Measurements on Fe2O3 (R-3c) find an ordered moment of 5 μB (α, corundum, for Fe, approximate, neutron diffraction) and a saturation magnetisation of 0.00276 T (hematite, weak net moment of antiferromagnet).
Task: estimate the PBE0 result for α-Fe2O3 [R-3c].
Answer: maximum local magnetic moment 3.93 μB, magnetisation μ_0M 0.00 T and lowest energy among non-FM spin configurations, referenced to FM -245 meV per magnetic atom

Q: What does r2SCAN+D4 give for (C4H8S2)(C2I2) [#12]?
A: The ΔH_f is 0.1 eV/atom.

Task: estimate the r2SCAN+U result for BaMn5O6 [C2].
Answer: net magnetization 0.0 Bohr magnetons per atom

Task: estimate the r2SCAN meta-GGA result for Na2CdCl4 [#74] (metal: Na, role: anode).
Answer: mean Na half-cell voltage on discharge to 0.05 V 1.77 V, Na storage capacity down to 0.05 V 223 mAh/g and volume change on Na uptake down to 0.05 V 16 %

When HfBe2 (P6/mmm) is measured, the density is 8.322 g/cm³ (X-ray density).
Q: What does r2SCAN meta-GGA give for HfBe2 [P6/mmm] (no spin)?
A: The crystal density is 8.33 g/cc, the cohesive energy is 4.85 eV/atom and the density of states at the Fermi level is 0.49 per eV per atom.

Q: What does HSE06 hybrid DFT give for RbSbO2F2 [#127]?
A: The calculated direct band gap is 4.10 eV, the crystal density is 4.94 g/cc and the signed distance to the hull of all other phases (positive above) is 5 meV per atom.

Q: What does r2SCAN+rVV10 give for magnesium thioaluminate (MgAl2S4) [#82]?
A: The crystal density is 2.25 g/cc, the signed distance to the hull of all other phases (positive above) is 22 meV per atom and the cohesive energy is 4.48 eV/atom.

Q: What does r2SCAN meta-GGA give for PmPtBi [#216] (remark: 4f moments left out)?
A: The net magnetization is 0.0 Bohr magnetons per atom.

Task: estimate the r2SCAN+U result for NaCo4F10 [#15].
Answer: average volume per atom 12 Å^3/atom

Q: What does r2SCAN meta-GGA give for RbKSiF6 [P4/nmm]?
A: The calculated bandgap energy is 8.4 eV.

Task: estimate the r2SCAN meta-GGA result for NiPdAl3 [P-3m1].
Answer: net magnetization 0.0 Bohr magnetons per atom

Task: estimate the r2SCAN meta-GGA result for TaVO5 [#129].
Answer: modulus of elasticity in shear 58 GPa and modulus of elasticity 151 GPa

Q: What does r2SCAN+U give for AgCo2F6 [#1]?
A: The maximum local magnetic moment is 3.10 μB, the magnetisation μ_0M is 0.10 T and the lowest energy among non-FM spin configurations, referenced to FM is -91 meV per magnetic atom.

Task: estimate the HSE06 with spin-orbit coupling result for Cs2PtAs2 [#63].
Answer: calculated bandgap energy 1.5 eV

Task: estimate the PET-MAD, harmonic (on a structure that the potential relaxed and DFT didn't) result for Hf2Pd3 [P4/mmm].
Answer: MLIP-predicted lowest ω_opt(Γ) (< 0 if imaginary) 28 1/cm, ω_max(Γ) (MLIP, no LO-TO splitting) 186 1/cm, lowest phonon frequency at cell-doubling wavevectors from a machine-learning potential (negative if imaginary) 17 1/cm, largest imaginary phonon frequency from a machine-learning potential (given as negative, 0 if none) 0 1/cm, highest phonon wavenumber calculated with a machine-learning force field 197 1/cm and average phonon frequency from a machine-learning interatomic potential 119 1/cm

Task: estimate the r2SCAN meta-GGA result for ScIrGa2 [Cmcm].
Answer: ΔH_f -0.8 eV/atom